{"compound": "Fe2Ni5Zn", "space_group": "I4/mmm, No. 139", "method": "LDA", "net spin moment [μB per atom]": 0.87}
{"compound": "antifluorite K2ReCl6", "space_group": "Fm-3m", "system": "+3% uniaxial strain along [001], other dimensions held", "method": "TASK", "remark": "not the ground state", "net spin moment [μB per atom]": 0.33}
{"compound": "Ti4Si5Ge3", "space_group": "Cm", "method": "rMS-RPBEl", "calculated band-gap energy [eV]": 0.00}
{"compound": "Ni7AgIn4", "space_group": "Imm2, No. 44", "system": "at a pressure of 5 GPa", "method": "r²SCAN", "longest Ni–neighbour distance in the first coordination sphere [angstrom]": 2.979, "ΔV/V [%]": -3.172}
{"compound": "Ge5Si7C4", "space_group": "Pm", "system": "at 20 GPa", "method": "r²SCAN", "a [angstrom]": 6.845, "cell length b [angstrom]": 3.327, "c [angstrom]": 10.18, "D_calc [g/cm^3]": 4.622, "mean distance to the closest neighbouring atom [angstrom]": 1.997, "shortest Si–neighbor distance in the first coordination shell [angstrom]": 1.837}
{"compound": "NaLaRuH6", "space_group": "F-43m, No. 216", "method": "SevenNet-0 (machine-learned potential)", "remark": "without LO-TO splitting", "highest-frequency Γ mode without LO–TO splitting [cm^-1]": 1758}
{"compound": "Sc2VAsO8", "space_group": "Amm2, No. 38", "system": "(001) plane strained biaxially by +2.25%, remaining dimensions unchanged", "method": "PET-OMat-S (machine-learned potential)", "strain energy E_s [meV/atom]": 8.641, "direction-averaged in-plane stress σ_ip (positive for tension) [GPa]": 4.374}
{"compound": "FeCo4Pt", "space_group": "P6/mmm", "method": "rVV10", "net spin moment [μB per atom]": 1.64}
{"compound": "PdNi7Si8", "space_group": "Cm, No. 8", "system": "(010) plane strained biaxially by -1%", "method": "MACE-MPA-0 (machine-learned potential)", "atomic volume [Å³/atom]": 12.4}
{"compound": "α-cristobalite GeO2", "space_group": "P41212, No. 92", "system": "uniaxially strained by -0.8% along [110]", "method": "PBEsol+D3(BJ)", "effective mass of electrons [m_0]": 0.41}
{"compound": "In6AsSb5", "space_group": "Pmmm, No. 47", "method": "PET-OMat-S (machine-learned potential)", "remark": "without LO-TO splitting", "highest-frequency Γ mode without LO–TO splitting [cm^-1]": 117}
{"compound": "Sn2AsTeSe3", "space_group": "C2, No. 5", "method": "PBEsol", "D(E) averaged from about 0.4 eV below to about 0.4 eV above E_F [states/eV per atom]": 0.320}